Compound	Space group	System	Functional	Remark	A<sub>iso</sub>(²⁹Si) [MHz]	Axial spin-dipolar term b of the ²⁹Si A-tensor (A∥ = a<sub>iso</sub> + 2b) [MHz]
diamond cubic Si	Fd-3m	interstitial Cu, charge 0, spin 1/2, about Td symmetry, nucleus: Si with 4 Si at 2.35 to 2.36 Å, 9.73 Å from the atom with the most spin, mean of 12 alike	DD-PBE0 on HSE06 geometries	probably depends on the cell's size; the isotropic part lacks core polarization	-3.41	-0.29